Simulation summary

We ran r2SCAN+rVV10 and r2SCAN on CsTmS2 in #166 and found that its mean LO phonon frequency ωLO is 33 meV.
We ran r2SCAN+U on Cr2TiO4 in #141 (at 600 K) and found that its κ_lat (a axis) is 5.7 W/m·K, its LTC along the b-axis is 5.7 W/m·K and its lattice thermal conductivity along [001] is 0.94 W/m·K.